Calculated properties

* diamond cubic silicon, Al-S pair (Al_Si–S_Si), charge 0, spin 1/2, about Cs symmetry, nucleus: Si with 4 Si at 2.35 to 2.36 Å, 5.78 Å from the atom with the most spin: r2SCAN on HSE06 geometries net spin on the atom (in its Voronoi cell) 0.015 electrons